DFT results

formula, case, theory, remark, "ΔE_B(O 1s, initial state) with respect to the pristine-film O average [eV]", initial-state O 1s core-level binding energy shift relative to the same atom in the defect-free structure [eV]
amorphous In-Zn oxide (In:Zn = 5:1), "O atom (bonded to 2 In and 2 Zn; 3.30 Å from the defect) at an O vacancy holding one H (charge +1; as H on metal; the missing O was bonded to 2 In and 2 Zn; nearest metals Zn at 1.9 Å, In at 2.2 Å, In at 2.3 Å, Zn at 2.7 Å and In at 3.8 Å)", r²SCAN, "not checked against measurements; a learned potential made the glass; without the cell's charged background, about 0.2 eV higher per unit of positive charge; with the core hole its sign may differ", 0.02, 0.06
a-In-Zn-O (cation ratio In:Zn = 1:1), "O atom (bonded to 3 In; 3.46 Å from the defect) at an O vacancy holding two H (charge +2; as one H on metal and a hydroxyl; the missing O was bonded to 3 In and 1 Zn; nearest metals Zn at 1.8 Å, In at 2.2 Å, In at 2.3 Å, In at 2.8 Å and In at 3.0 Å)", r²SCAN, "not checked against measurements; a learned potential made the glass; without the cell's charged background, about 0.2 eV higher per unit of positive charge; with the core hole its sign may differ", -0.10, 0.02
a-Ga-Zn-O (cation ratio Ga:Zn = 1:2), "O atom (bonded to 1 Ga and 2 Zn; 2.95 Å from the defect) at interstitial H (charge -1; as H on metal; nearest metals Ga at 1.7 Å, Zn at 1.7 Å, Ga at 2.6 Å, Zn at 2.9 Å and Zn at 3.3 Å)", r²SCAN, "not checked against measurements; a learned potential made the glass; usually not the lowest form at this charge; without the cell's charged background, about 0.2 eV higher per unit of positive charge; with the core hole its sign may differ", -0.40, 0.13
amorphous In-Ga-Zn oxide (In:Ga:Zn = 2:3:1), "O atom (bonded to 1 In, 2 Ga and 1 Zn; 3.92 Å from the defect) at an O vacancy with one H 6.0 Å away (charge -1; as H on metal; the missing O was bonded to 1 In and 2 Ga; the metals nearest to the vacant site are In at 2.0 Å, Zn at 2.3 Å, Ga at 2.5 Å, Ga at 3.0 Å and In at 3.1 Å)", r²SCAN, "not checked against measurements; a learned potential made the glass; it may ionize in a larger cell; metals trap two of the electrons, and in HSE06 such forms are almost never as stable as charge +1; without the cell's charged background, about 0.2 eV higher per unit of positive charge; with the core hole its sign may differ", -0.41, 0.22
non-crystalline In–Ga–Zn oxide with [In]:[Ga]:[Zn] = 5:1:6, "O atom (bonded to 3 In and 1 Zn; 2.71 Å from the defect) at an O vacancy (charge 0; the missing O was bonded to 2 In and 2 Zn; nearest metals In at 1.6 Å, In at 1.9 Å, Zn at 2.3 Å, Zn at 2.7 Å and Zn at 2.9 Å)", r²SCAN, not checked against measurements; a learned potential made the glass; with the core hole its sign may differ, -0.32, 0.13
low-density a-InGaZnO4 (ρ = 5.24 g/cm³), "O atom (neighbours Zn at 2.01 Å (which has 4 O), In at 2.09 Å (5 O), In at 2.14 Å (6 O), Zn at 2.16 Å (3 O); 2.92 Å from the defect) at an O vacancy with one H 2.8 Å away (charge -1; as H on metal; the missing O was bonded to 2 Ga and 2 Zn; the metals nearest to the vacant site are Ga at 1.5 Å, Ga at 1.6 Å, Zn at 2.5 Å, Zn at 2.8 Å and Ga at 3.6 Å)", r²SCAN, "not checked against measurements; a learned potential made the glass; metals trap two of the electrons, and in HSE06 such forms are almost never as stable as charge +1; without the cell's charged background, about 0.2 eV higher per unit of positive charge; with the core hole its sign may differ", -0.13, 0.43
a-In-Ga-O (cation ratio In:Ga = 1:5), "O atom (bonded to 1 In and 2 Ga; 3.40 Å from the defect) at an O vacancy holding two H (charge +2; as one H on metal and a hydroxyl; the missing O was bonded to 3 Ga; nearest metals Ga at 1.9 Å, Ga at 1.9 Å, Ga at 3.1 Å, Ga at 3.8 Å and Ga at 3.9 Å)", r²SCAN, "not checked against measurements; a learned potential made the glass; without the cell's charged background, about 0.2 eV higher per unit of positive charge; with the core hole its sign may differ", 0.62, 0.27
non-crystalline In–Ga–Zn oxide with [In]:[Ga]:[Zn] = 1:1:2, "O atom (bonded to 1 In, 1 Ga and 1 Zn; 1.57 Å from the defect) at interstitial H (charge +1; as a hydroxyl; nearest metals Ga at 2.5 Å, Zn at 2.6 Å, Ga at 2.7 Å, In at 2.7 Å and In at 2.8 Å)", r²SCAN, "not checked against measurements; a learned potential made the glass; includes a lasting rearrangement of the glass; without the cell's charged background, about 0.2 eV higher per unit of positive charge; with the core hole its sign may differ", -0.03, 0.12